DFT results

crystal	theory	remark	result
amorphous Ni50B33Ti17	r²SCAN	a learned potential made the glass	density ρ 6.911 g/cc; mean coordination 11.5; mean bond length ⟨d⟩ 2.394 Å; E_form -0.339 eV per atom
amorphous Zr64Bi36 oxide	r²SCAN with HSE06's shift	a learned potential made the glass	calculated Tauc optical gap 3.98 eV; refractive index n at λ = 633 nm 2.272
Ta2O5-Nb2O5-La2O3 glass (35 mol% Nb2O5 and 15 mol% La2O3, balance Ta2O5)	r²SCAN+rVV10	a learned potential made the glass	density ρ 6.288 g/cc; modulus of elasticity in tension 80.5 GPa; average cation coordination number 5.96; mean bond length ⟨d⟩ 2.067 Å; E_form -3.08 eV per atom
Zr0.5Hf0.4La0.1OxNy glass (N/(N+O) = 0.44)	r²SCAN+rVV10	a learned potential made the glass	density ρ 7.394 g/cc; modulus of elasticity in tension 142 GPa; average cation coordination number 6.01; mean bond length ⟨d⟩ 2.193 Å; E_form -2.77 eV per atom